- hexagonal La2O3 (space group P-3m1), interstitial O, charge -1, spin 1/2, about C2h symmetry, nucleus: La with 7 O at 2.27 to 2.80 Å, 4.89 Å from the atom with the most spin, mean of 4 alike: DD-PBE0 on HSE06 geometries (remark: this charge is never the stable one; the isotropic part lacks core polarization) ¹³⁹La isotropic hyperfine coupling constant 2.52 MHz, ¹³⁹La dipolar hyperfine term A_dip (A∥ = A_iso + 2A_dip) 0.61 MHz